- chalcopyrite-type zinc silicon diphosphide: AMSET (on r²SCAN's bands) μ<sub>e</sub> in the photodiode 544.1 cm²/(V s), photodiode hole mobility μ<sub>h</sub> 355.7 cm²/(V s)
- alpha-zinc(II) chloride: AMSET (on r²SCAN's bands) μ<sub>e</sub> in the photodiode 18.3 cm²/(V s), photodiode hole mobility μ<sub>h</sub> 1.8 cm²/(V s)
- InSb<sub>3</sub>S<sub>6</sub> (space group #11): AMSET (on HSE06's bands) μ<sub>e</sub> in the photodiode 24.3 cm²/(V s), photodiode hole mobility μ<sub>h</sub> 21.5 cm²/(V s)
- AlZn<sub>2</sub>AgTe<sub>4</sub> (space group #121): AMSET (on r²SCAN's bands) μ<sub>e</sub> in the photodiode 604.8 cm²/(V s), photodiode hole mobility μ<sub>h</sub> 82.9 cm²/(V s)
- magnesium orthotellurate (space group #148), wavelength: 213, thickness: 1200, diameter: 40, bias: 3, gap: HSE06, bands: semilocal, electron mobility: 36: a device simulation on DFT inputs (remark: with an input set by hand) μ<sub>e</sub> in the photodiode 36.0 cm²/(V s)
- Y<sub>4</sub>Ba<sub>3</sub>O<sub>9</sub> (space group #146), wavelength: 355, thickness: 2000, diameter: 50, bias: 3, gap: HSE06, bands: semilocal: AMSET (on r²SCAN's bands) μ<sub>e</sub> in the photodiode 22.2 cm²/(V s), photodiode hole mobility μ<sub>h</sub> 2.2 cm²/(V s)
- Al<sub>2</sub>Zn<sub>2</sub>S<sub>5</sub> (space group #4): AMSET (on r²SCAN's bands) μ<sub>e</sub> in the photodiode 160.5 cm²/(V s), photodiode hole mobility μ<sub>h</sub> 12.0 cm²/(V s)
- Bi<sub>2</sub>GeO<sub>5</sub> (space group #36), wavelength: 193, thickness: 2000, diameter: 50, bias: 3, gap: HSE06, bands: semilocal, hole mobility: 15: AMSET (on r²SCAN's bands) (remark: with an input set by hand) μ<sub>e</sub> in the photodiode 18.8 cm²/(V s)
- In<sub>2</sub>HgO<sub>4</sub> (space group #227), wavelength: 520, thickness: 2000, diameter: 50, bias: 3, gap: HSE06, bands: semilocal, hole mobility: 20: AMSET (on r²SCAN's bands) (remark: with an input set by hand) μ<sub>e</sub> in the photodiode 293.3 cm²/(V s)
- PdTeBr<sub>2</sub> (space group #2): AMSET (on HSE06's bands) μ<sub>e</sub> in the photodiode 40.3 cm²/(V s), photodiode hole mobility μ<sub>h</sub> 13.5 cm²/(V s)
- TaSr<sub>5</sub>N<sub>5</sub> (space group #57): AMSET (on r²SCAN's bands) μ<sub>e</sub> in the photodiode 52.6 cm²/(V s), photodiode hole mobility μ<sub>h</sub> 1.4 cm²/(V s)
- Bi<sub>5</sub>CsS<sub>8</sub> (space group #12): AMSET (on HSE06's bands) μ<sub>e</sub> in the photodiode 35.8 cm²/(V s), photodiode hole mobility μ<sub>h</sub> 8.3 cm²/(V s)
- SnRhS (space group #14): AMSET (on HSE06's bands) μ<sub>e</sub> in the photodiode 24.4 cm²/(V s), photodiode hole mobility μ<sub>h</sub> 310.2 cm²/(V s)
- SnCdCuAgS<sub>4</sub> (space group #82): AMSET (on HSE06's bands) μ<sub>e</sub> in the photodiode 523.8 cm²/(V s), photodiode hole mobility μ<sub>h</sub> 40.4 cm²/(V s)
- Ba<sub>2</sub>TeF<sub>2</sub> (space group #164), wavelength: 193, thickness: 2000, diameter: 80, bias: 5, gap: HSE06, bands: semilocal: AMSET (on r²SCAN's bands) μ<sub>e</sub> in the photodiode 8.1 cm²/(V s), photodiode hole mobility μ<sub>h</sub> 4.8 cm²/(V s)
- NbSe<sub>2</sub>Cl<sub>2</sub> (space group #2): AMSET (on r²SCAN's bands) μ<sub>e</sub> in the photodiode 13.7 cm²/(V s), photodiode hole mobility μ<sub>h</sub> 7.1 cm²/(V s)